First-principles data

r2SCAN+rVV10 predicts that AuBe5-type ZrCu5 has a formation energy of -0.14 eV/atom.
HSE06 hybrid DFT predicts that Ba2WO5 (Pnma) has a formation energy of -2.73 eV/atom.